With r2SCAN, we obtain for Sc3TaRh12 (P4/mmm, No. 123) a states at the Fermi level of 0.86 per eV per atom.
With r2SCAN, we obtain for Y2AlGe (Amm2, No. 38) a states at the Fermi level of 0.34 per eV per atom.
With r2SCAN, we obtain for PtCuAl3 (P21/m) a states at the Fermi level of 0.28 per eV per atom.
Calculations on BiNb2O6 (C2/m, No. 12) with r2SCAN yield a states at the Fermi level of 0.13 per eV per atom.
With r2SCAN, we obtain for Hf2CoAl3 (P6_3/mmc, No. 194) a states at the Fermi level of 0.50 per eV per atom.
With r2SCAN, we obtain for Ba2Pt4GaSn3 (P-4m2, No. 115) a states at the Fermi level of 0.60 per eV per atom.
Calculations on CaAuSb (R3m, No. 160) with r2SCAN+rVV10 yield a states at the Fermi level of 0.17 per eV per atom.
Calculations on Ti3Fe8Si (R3m) with r2SCAN yield a states at the Fermi level of 0.56 per eV per atom.